First-principles data

compound & space group & functional & remark & result \\
\hline
NaFePO5 & P1 & HSE06 & - & maximum local moment m$_{max}$ 3.89 μB; net magnetization 0.00 T; energy change from FM to the most stable non-FM ordering -28 meV per magnetic atom \\
trigonal UZr$_{2}$TaN$_{4}$ & P3m1, No. 156 & r2SCAN & the magnetic order is undecided & maximum local moment m$_{max}$ 1.79 μB; net magnetization 0.00 T; magnitude of the spin polarization at the Fermi level 0.0 %; energy change from FM to the most stable non-FM ordering -1 meV per magnetic atom \\